- C14H12CuN6NiO2 (space group C2/c): r²SCAN+rVV10 hole effective mass along [001] 1.4 m₀